Calculated properties

| Crystal | Symmetry | System | Theory | Result | observed |
|---|---|---|---|---|---|
| monoclinic Ti2Ni2GeSi | P21/m | biaxial ε_∥ = +0.5%, (010) plane | DFT-r2SCAN | longest Ni–X distance (X = first-shell neighbor) 3.009 Å; out-of-plane strain ε_⊥ for the (010) orientation -0.454 % | - |
| monoclinic TaAl | C2/m | - | DFT-PBEsol | DOS near E_F (about ±0.2 eV) 0.547 states/eV per atom | - |
| rhombohedral Nb3N2 | R-3m | - | DFT-PBE | lattice parameter a 3.114 Å; c lattice constant 22.45 Å; crystallographic density D_x 8.102 g/cm^3; avg. NN distance r_NN 2.175 Å; minimum distance from Nb to its nearest neighbors 2.164 Å; longest Nb–X distance (X = first-shell neighbor) 2.218 Å | - |
| hexagonal WPb2 | P6422 | at the lattice parameters of WSn2 | DFT-PBE | bulk modulus K 177 GPa | - |
| monoclinic ordered NbAs0.5P0.5 | Cc | - | DFT-r2SCAN | ΔE_f -0.95 eV atom⁻¹ | - |
| tetragonal Cr2MnAs | I-4 | - | DFT-PBE | magnetic moment per atom 0.23 μB/atom | - |
| InGa2PAs2 | Imm2 | - | PET-OMAD-S (machine-learned potential) | elastic Debye temperature θ_D 291.4 K | - |
| hexagonal Pd3Ru3GeSi2 | P-6 | - | MACE-MPA-0 (machine-learned potential) | cell volume per atom 14.2 Å³/atom | - |
| tetragonal NaLaZr2O6 | I-42m | biaxial ε_∥ = -2%, (001) plane | DFT-PBE | out-of-plane strain ε_⊥ for the (001) orientation 1.332 % | - |
| Sr2NiWO6 | Fm-3m | on the lattice of Ba2NiWO6 | DFT-PBEsol | magnetic moment per atom 0.20 μB/atom | - |
| Zn2SeTe | P3m1 | - | mBJ | calculated E_g^dir 1.712 eV | ZnSe0.5Te0.5 (alloy, F-43m): band gap 2.12 eV |
| Hf3ZrN4 | I4/mmm | - | DFT-PBEsol | DOS near E_F (about ±0.2 eV) 0.308 states/eV per atom | - |